First-principles data

formula & case & method & remark & result \\
\hline
adsorbate-free Co (0001) facet & surface Co atom (bonded to H and 9 Co, and to B of the adsorbate; level with the adsorbate-free surface's top heavy atom; one of 2 alike) beside reacted B2H6 (split into B2H5 (on Co) and H (on Co)), θ = 1.19 nm⁻² & r2SCAN on r2SCAN+rVV10 geometries & other products may be lower & Bader charge of Co (ground state) 0.06 e; Bader charge of Co (with the core hole, counting its charge) -0.04 e; local spin moment of Co (ground state) 1.66 μB; local spin moment of Co (with the core hole) 0.45 μB \\
clean Si-Co-Si trilayer-terminated CoSi$_2$(111) & surface Co atom (bonded to 6 Si, and to Cl and Ta of the adsorbate; 0.5 Å below the adsorbate-free surface's top heavy atom) beside reacted TaCl5 (split into Cl3Ta (on Co and Si), Cl (on Si) and Cl (on Co and Si)), θ = 0.91 nm⁻² & r2SCAN on r2SCAN+rVV10 geometries & other products may be lower & Bader charge of Co (ground state) -0.64 e; Bader charge of Co (with the core hole, counting its charge) -0.43 e \\